compound & space group & system & theory & remark & result \\
\hline
cubic Ba2 O6 Pt1 Ti1 & Fm-3m & - & DFT (PBEsol) & doubtful & hole mass (harmonic mean over directions) 1.936 m_e \\
monoclinic Hf1 O4 Sn1 & C2/c & - & SOGGA & - & mean electronic relative permittivity 4.940; long-wavelength refractive index (mean over directions) 2.223 \\
InAl4Sb5 & Imm2 & - & AM05 & doubtful & mean electron mass 0.07 electron masses \\
K4H2ClBr & P2/m & at 4 GPa & HSE06 hybrid DFT & - & computed smallest direct gap 5.279 eV \\